{"formula": "tetragonal Al4P3Bi", "sg": "I-42m", "xc": "GFN1-xTB (tight binding)", "wavenumber of the lowest-lying optical phonon at the Brillouin zone centre (negative if imaginary) [cm^-1]": 66.63}
{"formula": "InAg2SnBi", "sg": "C2/m", "xc": "MACE-MPA-0 (machine-learned potential)", "wavenumber of the lowest-lying optical phonon at the Brillouin zone centre (negative if imaginary) [cm^-1]": 18.58}
{"formula": "orthorhombic Fe-Ni compound Fe5Ni3", "sg": "Cmmm", "xc": "MACE-MPA-0 (machine-learned potential)", "wavenumber of the lowest-lying optical phonon at the Brillouin zone centre (negative if imaginary) [cm^-1]": 120.9}
{"formula": "tetragonal CdHg4Se5 (cadmium mercury selenide)", "sg": "I-4", "xc": "DFT (PBEsol)", "wavenumber of the lowest-lying optical phonon at the Brillouin zone centre (negative if imaginary) [cm^-1]": 24.98}